DFT results

r2SCAN+rVV10 predicts that TaCl₅/Si(100)-(2×1)-Cl (one Cl bonded to each dimer atom) (intact molecule, surface coverage 0.85 nm^-2) has a surface deformation energy of 0.03 eV, a distortion energy of the adsorbate, E_dist,ads of 0.12 eV, an interaction term of the adsorption energy, with adsorbate and surface in their deformed geometries of -0.54 eV, a nonlocal vdW term of the adsorption energy of -0.36 eV, a change in zero-point energy upon adsorption of 0.01 eV and a harmonic wavenumber of the highest-frequency adsorbate mode of 426 cm-1.